First-principles data

HSE06 gives an O vacancy with added F near the interface of SiO2 on Si(001) (model 3) (1.8 Å into the amorphous SiO2 from interface 1) (remark: one site in one model; its depth differs with its charge; not checked against measurements) an E$_{bind}$(F) referenced to F interstitial 5.2 Å deep in a-SiO$_2$, E$_F$ = E$_C$ of Si, positive for binding of 0.70 eV.